Crystal & Symmetry & Theory & Result \\
\hline
Ba2HP & P21/c & r2SCAN+rVV10 & electron effective mass 0.76 m0 \\
AuGeRh2 & P4/mmm & r2SCAN meta-GGA & ΔEf -0.26 eV/atom \\